Simulation summary

Formula & Space group & Functional & Enthalpy of mixing ΔH_mix from the P4̄3m end members MgCd₃Te₄ and MgHg₃Te₄ [meV per atom] \\
\hline
HgCd₂MgTe₄ & P4̄2m, tetragonal & LAK & 1.478 \\